Simulation summary

Y$_8$PdAu$_2$ in C2/m by r²SCAN → formation energy -0.50 eV/atom
C$_{28}$H$_{12}$F$_4$N$_4$O$_2$S$_2$ in P$\bar{1}$ by r2SCAN+rVV10 → formation energy -0.07 eV/atom
Li$_3$FeAl$_2$O$_6$ in C2/m by r2SCAN+U → formation energy -2.65 eV/atom
Co$_{13}$Ga$_9$ in C2/m by r²SCAN → formation energy -0.11 eV/atom
La2SbP in R-3m by r2SCAN+rVV10 → formation energy -1.64 eV/atom
Ti$_2$FeRu$_3$Rh$_2$B$_2$ in P2/m by r²SCAN → formation energy -0.60 eV/atom
Ba$_4$SbTe$_2$ in I4$_1$/amd by r2SCAN+rVV10 → formation energy -1.58 eV/atom
Cs$_3$PaSn$_2$S$_6$ in C2/m by r2SCAN+rVV10 → formation energy -1.33 eV/atom
Mg$_4$ZrNb$_3$N$_8$ in R$\bar{3}$m by r²SCAN → formation energy -1.30 eV/atom
Ag$_3$AuZn$_3$ in Cmmm by r²SCAN → formation energy -0.04 eV/atom
Li3TbBi2S6 in C2/m by r²SCAN → formation energy -1.27 eV/atom
MoCr$_8$ in I4/mmm by r²SCAN → formation energy 0.06 eV/atom
C$_{13}$H$_{10}$Ag$_3$As$_2$NO$_5$ in P$\bar{1}$ by r2SCAN+rVV10 → formation energy -0.17 eV/atom
PrZnSbO in P4/nmm by r²SCAN → formation energy -1.83 eV/atom
CuSn in Cmcm by r²SCAN → formation energy 0.10 eV/atom
Pd9Ga2Sn in P4/mmm by r²SCAN → formation energy -0.46 eV/atom